{"compound": "NiSiP2", "space_group": "P-4m2, tetragonal", "method": "r2SCAN", "remark": "metallic, and in good metals electrons carry most of the heat", "bulk-to-shear modulus ratio": 2.52, "longitudinal speed of sound [km s⁻¹]": 6.98, "transverse elastic wave velocity vt [km s⁻¹]": 3.55, "average elastic wave velocity vm [km s⁻¹]": 3.98, "Debye temperature TD [K]": 464, "minimum lattice contribution to the thermal conductivity [W/m-K]": 1.2}
{"compound": "C3H7FeN2O2S", "space_group": "P-1, triclinic", "method": "r²SCAN+rVV10", "bulk-to-shear modulus ratio": 2.56, "longitudinal speed of sound [km s⁻¹]": 3.00, "transverse elastic wave velocity vt [km s⁻¹]": 1.52, "average elastic wave velocity vm [km s⁻¹]": 1.70, "Debye temperature TD [K]": 231, "minimum lattice contribution to the thermal conductivity [W/m-K]": 0.70}
{"compound": "SrTi2Bi2O", "space_group": "P4/mmm", "method": "r2SCAN", "remark": "metallic, and in good metals electrons carry most of the heat", "bulk-to-shear modulus ratio": 2.45, "longitudinal speed of sound [km s⁻¹]": 3.79, "transverse elastic wave velocity vt [km s⁻¹]": 1.95, "average elastic wave velocity vm [km s⁻¹]": 2.18, "Debye temperature TD [K]": 228, "minimum lattice contribution to the thermal conductivity [W/m-K]": 0.53}
{"compound": "Sn3GeTe4", "space_group": "R3m", "method": "r²SCAN+rVV10", "bulk-to-shear modulus ratio": 1.58, "longitudinal speed of sound [km s⁻¹]": 3.29, "transverse elastic wave velocity vt [km s⁻¹]": 1.93, "average elastic wave velocity vm [km s⁻¹]": 2.14, "Debye temperature TD [K]": 202, "minimum lattice contribution to the thermal conductivity [W/m-K]": 0.40}
{"compound": "Rh2ErB2C", "space_group": "I4/mmm, tetragonal", "method": "r2SCAN", "remark": "metallic, and in good metals electrons carry most of the heat", "bulk-to-shear modulus ratio": 4.23, "longitudinal speed of sound [km s⁻¹]": 5.56, "transverse elastic wave velocity vt [km s⁻¹]": 2.36, "average elastic wave velocity vm [km s⁻¹]": 2.66, "Debye temperature TD [K]": 345, "minimum lattice contribution to the thermal conductivity [W/m-K]": 1.1}
{"compound": "SrLaCrSnO6", "space_group": "Pc", "method": "r²SCAN+U", "bulk-to-shear modulus ratio": 1.97, "longitudinal speed of sound [km s⁻¹]": 6.68, "transverse elastic wave velocity vt [km s⁻¹]": 3.67, "average elastic wave velocity vm [km s⁻¹]": 4.09, "Debye temperature TD [K]": 524, "minimum lattice contribution to the thermal conductivity [W/m-K]": 1.4}
{"compound": "Cu2HoGe2", "space_group": "I4/mmm, tetragonal", "method": "r2SCAN", "remark": "metallic, and in good metals electrons carry most of the heat", "bulk-to-shear modulus ratio": 1.84, "longitudinal speed of sound [km s⁻¹]": 4.71, "transverse elastic wave velocity vt [km s⁻¹]": 2.65, "average elastic wave velocity vm [km s⁻¹]": 2.94, "Debye temperature TD [K]": 345, "minimum lattice contribution to the thermal conductivity [W/m-K]": 0.86}
{"compound": "SnIn2Se5", "space_group": "P1, triclinic", "method": "r²SCAN+rVV10", "bulk-to-shear modulus ratio": 1.77, "longitudinal speed of sound [km s⁻¹]": 2.60, "transverse elastic wave velocity vt [km s⁻¹]": 1.48, "average elastic wave velocity vm [km s⁻¹]": 1.64, "Debye temperature TD [K]": 154, "minimum lattice contribution to the thermal conductivity [W/m-K]": 0.31}
{"compound": "GaZr6Sb2", "space_group": "P-62m, hexagonal", "method": "r2SCAN", "remark": "metallic, and in good metals electrons carry most of the heat", "bulk-to-shear modulus ratio": 1.87, "longitudinal speed of sound [km s⁻¹]": 5.28, "transverse elastic wave velocity vt [km s⁻¹]": 2.95, "average elastic wave velocity vm [km s⁻¹]": 3.28, "Debye temperature TD [K]": 349, "minimum lattice contribution to the thermal conductivity [W/m-K]": 0.79}
{"compound": "Al11Fe4", "space_group": "P-1, triclinic", "method": "r2SCAN", "remark": "metallic, and in good metals electrons carry most of the heat", "bulk-to-shear modulus ratio": 1.75, "longitudinal speed of sound [km s⁻¹]": 7.48, "transverse elastic wave velocity vt [km s⁻¹]": 4.26, "average elastic wave velocity vm [km s⁻¹]": 4.73, "Debye temperature TD [K]": 591, "minimum lattice contribution to the thermal conductivity [W/m-K]": 1.6}
{"compound": "Rh2NiSr4C5", "space_group": "C2/m, monoclinic", "method": "r2SCAN", "remark": "metallic, and in good metals electrons carry most of the heat", "bulk-to-shear modulus ratio": 2.55, "longitudinal speed of sound [km s⁻¹]": 4.73, "transverse elastic wave velocity vt [km s⁻¹]": 2.40, "average elastic wave velocity vm [km s⁻¹]": 2.69, "Debye temperature TD [K]": 303, "minimum lattice contribution to the thermal conductivity [W/m-K]": 0.76}
{"compound": "VNb2Ge6", "space_group": "C222, orthorhombic", "method": "r2SCAN", "remark": "metallic, and in good metals electrons carry most of the heat", "bulk-to-shear modulus ratio": 1.26, "longitudinal speed of sound [km s⁻¹]": 6.11, "transverse elastic wave velocity vt [km s⁻¹]": 3.79, "average elastic wave velocity vm [km s⁻¹]": 4.18, "Debye temperature TD [K]": 497, "minimum lattice contribution to the thermal conductivity [W/m-K]": 1.2}
{"compound": "Fe5ZrSi3", "space_group": "P4/mmm, tetragonal", "method": "r2SCAN", "remark": "metallic, and in good metals electrons carry most of the heat", "bulk-to-shear modulus ratio": 2.09, "longitudinal speed of sound [km s⁻¹]": 6.50, "transverse elastic wave velocity vt [km s⁻¹]": 3.51, "average elastic wave velocity vm [km s⁻¹]": 3.92, "Debye temperature TD [K]": 496, "minimum lattice contribution to the thermal conductivity [W/m-K]": 1.4}
{"compound": "Al5Ru6Mo", "space_group": "Immm, orthorhombic", "method": "r2SCAN", "remark": "metallic, and in good metals electrons carry most of the heat", "bulk-to-shear modulus ratio": 1.92, "longitudinal speed of sound [km s⁻¹]": 6.83, "transverse elastic wave velocity vt [km s⁻¹]": 3.79, "average elastic wave velocity vm [km s⁻¹]": 4.22, "Debye temperature TD [K]": 527, "minimum lattice contribution to the thermal conductivity [W/m-K]": 1.4}
{"compound": "Sc2Co3Ge", "space_group": "P63/mmc", "method": "r2SCAN", "remark": "metallic, and in good metals electrons carry most of the heat", "bulk-to-shear modulus ratio": 1.84, "longitudinal speed of sound [km s⁻¹]": 5.90, "transverse elastic wave velocity vt [km s⁻¹]": 3.31, "average elastic wave velocity vm [km s⁻¹]": 3.68, "Debye temperature TD [K]": 450, "minimum lattice contribution to the thermal conductivity [W/m-K]": 1.2}
{"compound": "CN", "space_group": "Pnnm", "method": "r2SCAN", "bulk-to-shear modulus ratio": 1.03, "longitudinal speed of sound [km s⁻¹]": 15.3, "transverse elastic wave velocity vt [km s⁻¹]": 9.98, "average elastic wave velocity vm [km s⁻¹]": 10.9, "Debye temperature TD [K]": 1779, "minimum lattice contribution to the thermal conductivity [W/m-K]": 5.9}
{"compound": "AgSb4Te7", "space_group": "P-3m1, trigonal", "method": "r²SCAN+rVV10", "remark": "metallic, and in good metals electrons carry most of the heat", "bulk-to-shear modulus ratio": 2.17, "longitudinal speed of sound [km s⁻¹]": 2.84, "transverse elastic wave velocity vt [km s⁻¹]": 1.52, "average elastic wave velocity vm [km s⁻¹]": 1.69, "Debye temperature TD [K]": 160, "minimum lattice contribution to the thermal conductivity [W/m-K]": 0.33}
{"compound": "Ir2Ca3Ge4", "space_group": "C2/m, monoclinic", "method": "r2SCAN", "remark": "metallic, and in good metals electrons carry most of the heat", "bulk-to-shear modulus ratio": 1.80, "longitudinal speed of sound [km s⁻¹]": 4.35, "transverse elastic wave velocity vt [km s⁻¹]": 2.45, "average elastic wave velocity vm [km s⁻¹]": 2.73, "Debye temperature TD [K]": 296, "minimum lattice contribution to the thermal conductivity [W/m-K]": 0.68}
{"compound": "SnP2", "space_group": "Pa-3, cubic", "method": "r2SCAN", "remark": "metallic, and in good metals electrons carry most of the heat", "bulk-to-shear modulus ratio": 1.83, "longitudinal speed of sound [km s⁻¹]": 5.28, "transverse elastic wave velocity vt [km s⁻¹]": 2.97, "average elastic wave velocity vm [km s⁻¹]": 3.31, "Debye temperature TD [K]": 356, "minimum lattice contribution to the thermal conductivity [W/m-K]": 0.82}
{"compound": "Y3Ag3ZrTe8", "space_group": "R-3m", "method": "r²SCAN+rVV10", "bulk-to-shear modulus ratio": 2.94, "longitudinal speed of sound [km s⁻¹]": 3.32, "transverse elastic wave velocity vt [km s⁻¹]": 1.60, "average elastic wave velocity vm [km s⁻¹]": 1.80, "Debye temperature TD [K]": 173, "minimum lattice contribution to the thermal conductivity [W/m-K]": 0.38}
{"compound": "NiCo3N", "space_group": "Pm-3m, cubic", "method": "r2SCAN", "remark": "metallic, and in good metals electrons carry most of the heat", "bulk-to-shear modulus ratio": 1.99, "longitudinal speed of sound [km s⁻¹]": 6.59, "transverse elastic wave velocity vt [km s⁻¹]": 3.62, "average elastic wave velocity vm [km s⁻¹]": 4.03, "Debye temperature TD [K]": 554, "minimum lattice contribution to the thermal conductivity [W/m-K]": 1.6}
{"compound": "TaNdO4", "space_group": "P21/c, monoclinic", "method": "r2SCAN", "bulk-to-shear modulus ratio": 3.05, "longitudinal speed of sound [km s⁻¹]": 5.20, "transverse elastic wave velocity vt [km s⁻¹]": 2.49, "average elastic wave velocity vm [km s⁻¹]": 2.79, "Debye temperature TD [K]": 352, "minimum lattice contribution to the thermal conductivity [W/m-K]": 1.0}
{"compound": "InAu4Cu4", "space_group": "I4/m, tetragonal", "method": "r2SCAN", "remark": "metallic, and in good metals electrons carry most of the heat", "bulk-to-shear modulus ratio": 5.38, "longitudinal speed of sound [km s⁻¹]": 3.40, "transverse elastic wave velocity vt [km s⁻¹]": 1.31, "average elastic wave velocity vm [km s⁻¹]": 1.49, "Debye temperature TD [K]": 177, "minimum lattice contribution to the thermal conductivity [W/m-K]": 0.54}
{"compound": "cubic K2PtBr6", "space_group": "Fm-3m", "method": "r²SCAN+rVV10", "bulk-to-shear modulus ratio": 2.05, "longitudinal speed of sound [km s⁻¹]": 2.65, "transverse elastic wave velocity vt [km s⁻¹]": 1.44, "average elastic wave velocity vm [km s⁻¹]": 1.61, "Debye temperature TD [K]": 155, "minimum lattice contribution to the thermal conductivity [W/m-K]": 0.32}